DFT results

Task: estimate the transition-state theory on r2SCAN+rVV10 result for the reaction MoCl5 → MoCl4* + Cl* at a full inhibitor layer of aniline (bound by aniline → C6H6N* + ½ H2; 4.3 per nm²) on NiAl(110) (clean surface) (0.92 nm² supercell, gas pressure 10 Pa) (remark: not checked against measurements; from a constrained structure, not a true saddle; the adsorbed precursor is ionized, so this holds only at about one per cell; the inhibitors move aside, over an unknown barrier; the top may be a constrained point on the way into the layer; with estimated vibrations).
Answer: log10 of the prefactor of the reaction from the adsorbed state in s⁻¹ at 400 °C 12.6 and log10 of the surface reaction rate constant relative to the adsorbed state, k in s⁻¹, T = 400 °C -3.6

Task: estimate the optB88-vdW on rev-vdW-DF2 geometries result for an ordered monolayer of the thiol C18H38S (R-SH → RS* + ½ H2, R = octadecyl) on unmodified gold (111) (3.92 × 10¹⁴ molecules/cm², 2 per cell) (remark: not checked against measurements; noisy by about 0.05 eV; without the herringbone reconstruction).
Answer: work function of the bare surface 5.51 eV

Q: What does rev-vdW-DF2//r2SCAN+rVV10 give for NH3 on Si(100)-(2×1) where every dimer carries one OH on one atom and one H on the other, the OH always on the same side of the row (intact molecule, surface coverage 0.85 nm^-2) (remark: not checked against measurements)?
A: The energy of adsorption, negative when adsorption is favorable is -0.70 eV.

Q: What does B2GP-PLYP-D3(BJ)//ωB97X-D3(BJ) give for the gas-phase dissociation InCl2(AsH3) → InCl(AsH3) + Cl (remark: not checked against measurements)?
A: The bond dissociation energy (BDE) at 0 K is 1.96 eV.

Task: estimate the LAK with a full core hole on r2SCAN geometries result for an O atom (neighbours Ga at 1.85 Å (which has 4 O), In at 2.15 Å (6 O), In at 2.20 Å (5 O), In at 2.54 Å (6 O)) in In-Ga-Zn oxide (amorphous, 4:1:1 metal atomic ratio) (no defects, quench #1, broadening = 1 eV, energy calibrated to expt. ZnO peak) (remark: such values missed their lab check; a learned potential made the glass).
Answer: E_onset (O K-edge, σ = 0.25 Mb) 531.74 eV, O K-edge XAS intensity-weighted average energy (IWAE, 528–548 eV) 538.36 eV, O K-edge NEXAFS peak position (1st of 2) 533.4 eV and O K-edge photoabsorption peak location (no. 2 of 2) 538.6 eV

Task: estimate the r2SCAN+rVV10 on r2SCAN geometries result for a single interstitial Na atom in a-TiSi2O6 (charge state +1, averaged over cells) (remark: not checked against measurements; a learned potential made the glass).
Answer: migration energy barrier to a distance of 10 Å, referenced to the lowest site 0.61 eV

Q: What does ωB97X-D3(BJ) give for gaseous POI⁻ (doublet, anion of: iodooxophosphorus)?
A: The zero-point energy is 0.100 eV.

Task: estimate the HSE06 hybrid DFT result for Sn_Ga–V_O in indium gallium zinc oxide [P2/m] (cations ordered, O site, first shell of 2 Ga + 2 Zn with mean distance 1.99 Å, m_tot = 0 μB at q = +3 and 1 μB at q = +2, metastable (not lowest-energy) state at q = +3) (remark: one charge is never the lowest (negative U); the pair isn't bound at some charges; such barriers missed their lab check, and real ones can be far lower).
Answer: ΔEb for e⁻ capture (Marcus), initial charge state +3 0.10 eV, Eb,p (classical, CC diagram, q = +2 before capture) 0.03 eV and Eb (Marcus), hole capture, q = +2 0.03 eV

Q: What does ωB97M-V//PBE0-D3(BJ) give for the gas-phase reaction TaI5 + SiH4 → TaHI4 + SiH3I (remark: not checked against measurements)?
A: The one-step activation enthalpy at 298 K relative to the separated reactants is 62.0 kJ mol⁻¹, the Gibbs free energy of activation at 298 K and 1 bar (one step, relative to separated reactants) is 104 kJ mol⁻¹, the Gibbs free energy of activation at 500 K and 1 bar (one step, relative to separated reactants) is 133 kJ mol⁻¹ and the Gibbs free energy of activation at 700 K and 1 bar (one step, relative to separated reactants) is 163 kJ mol⁻¹.

Task: estimate the ωB97M-V//r2SCAN+rVV10 result for CF4 adsorbate on 4H-SiC(0001) with a complete Si–H termination layer (intact molecule, surface coverage 1.02 nm^-2) (remark: not checked against measurements).
Answer: energy of adsorption, negative when adsorption is favorable -0.16 eV

Q: What does r2SCAN+rVV10 give for the reaction WF5* + H2 → WHF4* + HF on amorphous SiO2 with 4.1 OH per nm², carrying the product of O-H* + WF6 → O-WF5* + HF (1.45 nm² cell) (remark: not checked against measurements; one patch of a glass that a learned potential made; the reference surface relaxed to a lower form; the slab has a lower form)?
A: The activation energy Ea referenced to the adsorbed state is 1.64 eV, the transition-state energy referenced to the reactants at infinite separation is 1.58 eV, the reaction energy to the adsorbed products, relative to the separated reactants is 1.21 eV, the ΔE_rxn (separated reactants → separated products) is 1.51 eV, the reaction energy including product desorption, relative to the separated reactants, with the surface annealed is 1.37 eV and the ΔE_des (gaseous product) is 0.31 eV.

Task: estimate the r2SCAN meta-GGA result for wurtzite AlN with B on 8.33% of the cation sites and Lu on 8.33% of the cation sites (stress-free, one quasi-random Al40B4Lu4N48 cell, uniform polarization reversal through the layered hexagonal structure) (remark: the same calculation in r2SCAN+rVV10 missed its lab check; real films switch at far lower fields).
Answer: intrinsic switching field from the maximum slope of the energy path, forward 29.8 MV/cm and ideal coercive field from the steepest point of the switching energy profile, backward 32.2 MV/cm

Task: estimate the r2SCAN meta-GGA result for the V_Os–N complex in Al1 Os1 [Pm-3m] (N adjacent to 2 Al and 3 Os).
Answer: QTAIM atomic charge q(N) -1.67 e and volume of the N atom's Bader basin 11.0 Å³

Task: estimate the r2SCAN on HSE06 geometries result for N_O–H_i in zircon-type hafnium(IV) silicate (charge state -1, total spin 1/2, approximate point group C1) (remark: this charge is never the stable one).
Answer: total hydrogen spin population 0.01 electrons, total hafnium spin population 0.72 electrons, total nitrogen spin population 0.00 electrons, total oxygen spin population 0.23 electrons and total silicon spin population 0.04 electrons

Task: estimate the r2SCAN meta-GGA result for calcium-doped ZrO2 in the polar Pca2_1 phase, Ca on 3.12% of cation sites with compensating V_O on 1.56% of O sites ((111) thin film under -3% epitaxial strain, equal biaxial, one Zr31CaO63 SQS supercell, single-domain, Cartesian 1 along the longest lattice vector of the polar cell, 3 along +P with fluorite as the zero of polarization) (remark: not checked against measurements).
Answer: C44 82 GPa, C55 79 GPa and C66 113 GPa

Q: What does r2SCAN+rVV10//rev-vdW-DF2 give for *TiCl4 + *AlCl3 → *AlCl4 + *TiCl3 on Al-terminated Al3Ti(110) (remark: the same calculation in rev-vdW-DF2 missed its lab check; the program warned about an electronic state; close to its periodic image, so may depend on the cell's size; only an estimate, as no saddle converged)?
A: The Ea relative to separately adsorbed reactants is 1.22 eV.

Q: What does DFT (PBEsol) give for a freestanding [110]-oriented nanowire, 1.95 nm in diameter, of platinum [Fm-3m] (55 atoms per unit cell, T = 300 K, transport along the wire axis) (remark: not checked against measurements; the k-mesh may miscount a channel)?
A: The ballistic conductance G with a rigid -0.2 eV shift of the Fermi level is 52.6 G₀, the ballistic conductance G with a rigid -0.1 eV shift of the Fermi level is 53.5 G₀, the ballistic conductance G with a rigid +0.1 eV shift of the Fermi level is 45.4 G₀ and the ballistic conductance G with a rigid +0.2 eV shift of the Fermi level is 43.0 G₀.

Task: estimate the RPBE result for S substituting for Al at the metastable form of the coincidence interface of Al-terminated θ-CuAl2(001) with Ta-terminated WC-type TaN(0001) (areal solute density 1/1.08 nm⁻², commensurate 3:15 surface cells, θ = 15°, ε(TaN) = 0.1%, -3.7%) (remark: the same calculation in r2SCAN missed its lab check; an idealized interface, with no sites tried inside the TaN; the clean interface may be only metastable; the fracture surfaces are metastable; the conductor would break within itself first).
Answer: Rice-Wang strengthening energy per solute atom (positive = strengthening, negative = embrittling), solute remaining on the TaN surface -3.51 eV

Task: estimate the r2SCAN+rVV10 result for the reaction 1/2 H2(g) → H(surface) on H-covered Al(111) at a coverage of 21.8 H atoms/nm², starting from the clean surface (periodic surface cell, 0.83 nm² in area) (remark: this method missed its lab check; a rebuilt layer, which a real surface needn't reach).
Answer: coverage-averaged reaction energy, 0 → this coverage 0.05 eV and average reaction energy from 14.5 per nm² to this coverage 0.01 eV

Task: estimate the r2SCAN+rVV10 result for ZrO2:Mg (3.12 cat%) in the monoclinic P21/c phase with compensating V_O on 1.56% of sites (on a (111) polar-phase template at 0% epitaxial strain, in its own energetically favored orientation, one Zr31MgO63 quasirandom configuration) (remark: the monoclinic phase is strongly distorted).
Answer: ⟨Z*⟩ of Mg 2.28 e, ⟨Z*⟩ of Zr 5.31 e and ⟨Z*⟩ of O -2.65 e

Q: What does r2SCAN+rVV10 give for an O atom (bonded to C, and to Si of the surface) of intact adsorbed HCOOH on bare CoSi2(111), ending in a Si-Co-Si trilayer (coverage 0.91 per nm²) (remark: at best metastable, as a reacted form is lower)?
A: The length of the O–C bond is 1.25 angstrom, the O–Si(surf) bond length is 1.84 angstrom and the height z (z = 0 at the top heavy atom of the adsorbate-free surface) is 1.7 angstrom.

Q: What does r2SCAN+rVV10 give for single Ir atom on freestanding pristine monolayer HfSe2 in the 1T phase (landing site, 48 atoms in the sheet supercell)?
A: The HOMO energy relative to the vacuum level on the atom's side is -5.52 eV and the E_LUMO vs. vacuum level on the side with the atom is -5.18 eV.

Task: estimate the ωB97M-V/SMD//B3LYP-D4 result for the third transition state in the aqueous cleavage of the Si-Si bond of SiH2(OH)-SiH2OH (a cluster model of silicon) by HF (3 further explicit waters, etchant at 1 mol/L, associative path; at this point: 4 H transfers).
Answer: net atomic charge of the silicon centre from intrinsic atomic orbitals 1.41 e and leaving-silicon IAO charge 0.40 e

Q: What does r2SCAN ΔSCF give for a Zn atom (with a share of the trapped electrons; neighbours O at 1.94, 2.08 and 2.14 Å; nearest metal Zn at 2.49 Å; 3.65 Å from the defect) at interstitial H (charge -1; as a hydroxyl; nearest metals Zn at 2.5 Å, Ga at 2.6 Å, Zn at 2.6 Å, Zn at 2.6 Å and Zn at 2.6 Å) in amorphous Ga-Zn mixed oxide with a molar Ga-to-Zn ratio of 1:1 (remark: not checked against measurements; a learned potential made the glass; it may ionize in a larger cell; metals trap two of the electrons, and in HSE06 such forms are almost never as stable as charge +1; includes a lasting rearrangement of the glass; without the cell's charged background, about 0.2 eV higher per unit of positive charge)?
A: The Zn 2p XPS binding energy shift vs. the mean over Zn atoms in the defect-free film is -0.70 eV.

Task: estimate the one-shot HSE06 on r2SCAN+rVV10 orbitals and geometries result for an unsupported (001) nanosheet comprising 5 cationic layers of antipolar Pbca-Hf0.5Zr0.5O2 (bare slab with cations ordered in alternating Hf and Zr planes, Miller indices for a 10.0 × 5.2 × 5.1 Å cell) (remark: this method missed its lab check; the k-mesh can miss a band edge).
Answer: ionization energy from the bulk VBM averaged over both surfaces 8.11 eV

Task: estimate the transition-state theory on r2SCAN-D4//PBE0-D3(BJ) result for the gas-phase reaction InEt3 + HF → InEt2F + C2H6 (remark: not checked against measurements; the reactants first form a complex; the barrier from the reactants' complex may be much higher).
Answer: log10(k′/s⁻¹), with k′ the pseudo-first-order rate constant at 100 Pa co-reactant and 200 °C 5.0, log10(k′/s⁻¹), with k′ the pseudo-first-order rate constant at 100 Pa co-reactant and 300 °C 4.6 and log10(k′/s⁻¹), with k′ the pseudo-first-order rate constant at 100 Pa co-reactant and 400 °C 4.3

Q: What does DD-r2SCAN give for H_i–O_i in monoclinic hafnium(IV) oxide [P2_1/c] (ground-state configuration in each charge state) (remark: not checked against measurements)?
A: The ΔV_rel (q = -1, EF = EV) is 6.1 Å³, the V_rel (q = -1, EF = CBM) is 4.9 Å³, the biaxial strain coefficient of the formation energy ((001) plane, tensile strain positive) in charge state -1, Fermi energy at the valence-band maximum is -3 meV/% and the formation energy strain slope, uniaxial tension ∥ [100], q = -1, EF − E_VBM = 0 is -18 meV/%.

Task: estimate the r2SCAN meta-GGA result for V_Ga–V_N in gallium mononitride (M_tot = 0 μ_B at q = 0, M_tot = 1 μ_B at q = -1) (remark: this method missed its lab check).
Answer: (0/-) defect level above the top of the valence band 0.82 eV and (0/-) defect level below the bottom of the conduction band 1.55 eV

Q: What does rev-vdW-DF2//r2SCAN+rVV10 give for the reaction Ru(tmm)(CO)3 → Ru(tmm)(CO)2* + CO* (Ru(tmm)(CO)3 = tricarbonyl(trimethylenemethane)ruthenium) at a full inhibitor layer of pyrrole (bound by pyrrole → C4H4N* + ½ H2; 3.9 per nm²), less one molecule per cell, on TiN(100) (clean surface) (1.78 nm² of surface per supercell) (remark: not checked against measurements; the inhibitors move aside, over an unknown barrier)?
A: The reaction energy to the adsorbed products, relative to the separated reactants is 0.36 eV.

Q: What does HISS give for an As dangling bond with three Ga back bonds close to the interface of HfO2 on (110) GaAs (1.1 Å into GaAs from interface 2, the lower-side (110) GaAs–HfO2 interface) (remark: one site in one model; the same calculation in HSE06 failed its lab check on Si and SiC)?
A: The ε(0/-1) − E_VBM, GaAs is 0.33 eV.

Q: What does r2SCAN+rVV10 give for polar orthorhombic (Pca21) Hf0.5Zr0.5O2 with La on 6.25% of the cation sites and P on 6.25% of the cation sites (stress-free, one quasi-random Hf14Zr14La2P2O64 cell) (remark: the polar phase is strongly distorted; a more distorted form of the stress-free polar phase is lower)?
A: The cell volume normalised by the number of cation sites is 34.46 Å³ and the average anion off-centering along the polar direction, relative to the fluorite sites is 0.182 angstrom.

Q: What does CCSD(T)//ωB97X-D3(BJ) give for gaseous SnF (name: tin monofluoride) (remark: not checked against measurements)?
A: The vertical IP is 7.30 eV, the adiabatic ionisation potential (AIP) is 7.24 eV, the electron affinity at the fixed neutral geometry is 1.05 eV, the adiabatic electron affinity (AEA) is 1.12 eV and the vertical detachment energy of the anion is 1.18 eV.